First-principles data

* B1 Be2 F2 Fr1 O3 in #155, +2% biaxial strain in the (0001) plane, other dimensions held: r²SCAN lowest zone-center optical phonon frequency (negative if imaginary) 61.40 cm^-1, ε_∞ (isotropic average) 2.283, long-wavelength index of refraction (isotropic average) 1.511, double refraction (n_e − n_o) -0.060
* Ba1 F6 Ti1 in #166: r²SCAN lowest zone-center optical phonon frequency (negative if imaginary) -38.28 cm^-1, ε_∞ (isotropic average) 2.530, long-wavelength index of refraction (isotropic average) 1.591, double refraction (n_e − n_o) 0.043
* Hf2 Mo3 Pt1 in #166: rev-vdW-DF2 lowest zone-center optical phonon frequency (negative if imaginary) 75.52 cm^-1
* Na4CaSb2 in R-3m: PBEsol lowest zone-center optical phonon frequency (negative if imaginary) 61.54 cm^-1
* Bi1 Br6 Cs1 Li2 in #148: PBEsol lowest zone-center optical phonon frequency (negative if imaginary) 31.23 cm^-1, ε_∞ (isotropic average) 3.338, long-wavelength index of refraction (isotropic average) 1.827, double refraction (n_e − n_o) -0.222
* Cu7Sn in Fm-3m: HSE12 lowest zone-center optical phonon frequency (negative if imaginary) 77.92 cm^-1
* Cd2 Hg4 S1 Te5 in #156, +1.5% uniaxial strain along [1-100], other dimensions held: PBEsol lowest zone-center optical phonon frequency (negative if imaginary) 14.75 cm^-1
* Li1 Te2 V1 in #194, +2% biaxial strain in the (0001) plane: r²SCAN lowest zone-center optical phonon frequency (negative if imaginary) 36.68 cm^-1
* Mg1 Sn1 Ti2 in #123: optB86b-vdW lowest zone-center optical phonon frequency (negative if imaginary) 165.8 cm^-1
* Al1 Cd1 Ga1 Na2 Se8 Zn3 in #1, on the lattice of Na2CdZn3AlGaS8: r²SCAN (remark: doubtful: this method may have relaxed the cell to another structure than the given one) lowest zone-center optical phonon frequency (negative if imaginary) 15.22 cm^-1, ε_∞ (isotropic average) 5.595
* Al1 As4 In4 P1 in #44, +3% uniaxial strain along [100]: r²SCAN lowest zone-center optical phonon frequency (negative if imaginary) 47.86 cm^-1
* Cd3 Se3 Te1 Zn1 in #8, +0.75% uniaxial strain along [100]: r²SCAN lowest zone-center optical phonon frequency (negative if imaginary) 30.23 cm^-1